Computed values

| Formula | Case | Theory | Remark | Isotropic hyperfine constant a(²⁹Si) [MHz] | ²⁹Si dipolar hyperfine coupling T (A∥ = a$_{iso}$ + 2T) [MHz] |
|---|---|---|---|---|---|
| diamond cubic Si | Ge$_\text{Si}$–H$_\text{i}$, charge 0, spin 1/2, about C3v symmetry, nucleus: Si with 4 Si at 2.33 to 2.36 Å, 3.52 Å from the atom with the most spin, mean of 3 alike | DD-PBE0 on HSE06 geometries | this charge is never the stable one; probably depends on the cell's size; rough, as it's sensitive to the k-mesh; the isotropic part lacks core polarization | -8.28 | 0.44 |